In-Ga-Zn oxide (amorphous, 1:2:1 metal atomic ratio), Ga atom (bonded to 4 O; 2.89 Å from the defect) at interstitial H (charge +1; as a hydroxyl; nearest metals Ga at 2.3 Å, Zn at 2.4 Å, Ga at 2.5 Å, Zn at 2.7 Å and Ga at 2.9 Å)
functional: r²SCAN
remark: not checked against measurements; a learned potential made the glass; without the cell's charged background, about 0.2 eV higher per unit of positive charge; with the core hole its sign may differ
initial-state Ga 1s binding energy relative to the average for gallium in the defect-free film: 0.37 eV
initial-state chemical shift of the Ga 1s XPS binding energy from the same atom's defect-free value: 0.14 eV

F on O's site in amorphous In-Ga-Zn oxide (In:Ga:Zn = 1:4:1), at an O site originally bonded to Ga at 1.82 Å, Ga at 1.83 Å, Zn at 2.02 Å, Fermi level at the conduction band minimum, against ½F2 and ½O2
functional: HSE06
remark: a learned potential made the glass; not checked against measurements; one site in one model; the ion has left its site, so it's more like an interstitial near a neutral vacancy
energy required to form the defect in charge state -1: 0.56 eV

free pair of neutral beryllium and technetium atoms, lowest-lying state found, measured from the free-atom dissociation limit
functional: scalar-relativistic r2SCAN
remark: not checked against measurements; r2SCAN's free Tc atom has a configuration that isn't the lowest in CCSD(T)
pair interaction energy at an interatomic distance of 1.3 Å: 6.415 eV
pair interaction energy at an interatomic distance of 1.4 Å: 3.503 eV
pair interaction energy at an interatomic distance of 1.5 Å: 1.512 eV
pair interaction energy at an interatomic distance of 1.6 Å: 0.180 eV
pair interaction energy at an interatomic distance of 1.8 Å: -1.144 eV
pair interaction energy at an interatomic distance of 2 Å: -1.429 eV

4H-SiC, Co on the Si site, hexagonal Si position in the 4H lattice, charge q = -2, 3 unpaired e⁻, free-carrier scattering omitted, defects at 1E20/cm3, directional avg.
functional: HSE06 (partly with r2SCAN force constants) + T-matrix and Boltzmann transport
remark: the same calculation in r2SCAN missed its lab check on dopants that give free carriers; the defect's scattering is probably a little low; leaves out scattering by the defect's spin or reorientation; from a small supercell, whose images affect the defect strongly
thermal conductivity (lattice part, 200 K): 398 W/m-K
thermal conductivity (lattice part, 400 K): 160 W/m-K
thermal conductivity (lattice part, 600 K): 107 W/m-K

5-atom Rh cluster on TiN(111) terminated by a complete O layer at the positions of the next N layer, non-reacted adsorption configuration
functional: RPBE
remark: the same calculation in r2SCAN+rVV10 missed its lab check; rests on an intact structure that is metastable against reacting with the surface; the program warned about an electronic state; an idealized termination
energy of the heaped or upright form less the flat-lying form: -0.92 eV

an isolated pair of neutral H and Ni atoms, lowest electronic state found, spin-unrestricted
functional: scalar-relativistic r2SCAN
total spin squared ⟨S²⟩ at an interatomic distance of 0.6 Å: 0.75
total spin squared ⟨S²⟩ at an interatomic distance of 0.7 Å: 0.75
total spin squared ⟨S²⟩ at an interatomic distance of 0.8 Å: 0.75
total spin squared ⟨S²⟩ at an interatomic distance of 0.9 Å: 0.76
total spin squared ⟨S²⟩ at an interatomic distance of 1 Å: 0.76
total spin squared ⟨S²⟩ at an interatomic distance of 1.1 Å: 0.76

hexagonal ZnO (P63mc) in which Hf substitutes for 1.39% of the Zn (dopant concentration 5.9×10²⁰ cm⁻³), periodically repeated neutral dopants, lattice constants fixed at the undoped r2SCAN values, no SOC
functional: r²SCAN
remark: not checked against measurements
VBM shift upon doping, with host-core alignment: -0.011 eV
spectral weight retained by the valence band edge: 92 %
Hf character at the top of the valence band: 0.0 %
change in CBM energy due to doping, with the host atom cores as reference: -0.039 eV
unfolded weight at the conduction band edge Ec: 99 %
fraction of the conduction band edge state on hafnium: 0.8 %

gaseous H2SO4, name: sulfuric acid
functional: CCSD(T)//ωB97X-D3(BJ)
ionization energy without geometry relaxation: 12.48 eV
adiabatic ionization potential: 11.48 eV